r2SCAN+rVV10 gives La6UO12 (R-3) a bulk modulus of 131 GPa.
r2SCAN+rVV10 predicts that the (02-21) face of Na₆LiBa₂ intermetallic (P-3m1) has a work function of 2.7 eV.
r2SCAN predicts that the bismuth gallium oxide Bi₃Ga₅O₁₂ (Ia-3d) has a density of 7.88 g/cm³, an energy above competing phases of 25 meV/atom and a cohesive energy of 4.54 eV/atom.
r2SCAN+rVV10 gives the gadolinium indium nitride Gd₃InN (Pm-3m) a net magnetic moment of 4.4 μB per atom.
r2SCAN gives the scandium palladium silicide ScPdSi (Pnma) a density of 6.01 g/cm³, a cohesive energy of 5.27 eV/atom and a states at Fermi level of 0.489 per eV per atom.
r2SCAN0 predicts that Cs24Pr7YO24 (Cm) (remark: 4f moments left out) has a net magnetic moment of 0.0 μB per atom.
HSE06 predicts that Cu2InBTe4 (I-4) has a complexity factor of the holes in HSE06 of 0.9, a hole mass in HSE06, in the lightest direction of 0.41 mₑ, a hole mass in HSE06, in the heaviest direction of 0.42 mₑ, a least vertical distance from the holes' band to the next, near its edge, in HSE06 of 0.06 eV, an assured complexity factor of the holes in HSE06 of 0.9 and an assured density-of-states mass of the holes in HSE06 of 0.38 mₑ.
r2SCAN gives the palladium tin silicide Pd₅SnSi (P4/mmm) an energy of the cheapest swap of two unlike atoms of 2.05 eV.
r2SCAN+DMFT at 600 K with a fixed double counting gives the manganese iron silicide MnFe₃Si₄ (R3) (double counting: fixed, kelvin: 600) a magnetic ions' share of the states at the poorer edge of the gap by DMFT, taken as 0 if there is no gap or a wide band sets it of 0.00 %.
HSE06 predicts that Zn₄Fe₄CrRh₃O₁₆ (C2/m) has a formation energy of -1.6 eV per atom.
r2SCAN predicts that a K₂AsH(221) slab (Cmcm) has a surface energy of 0.2 J/m².
r2SCAN predicts that the calcium tungsten oxide Ca₇W₄O₁₉ (C2/m) has a theoretical band gap of 3.1 eV.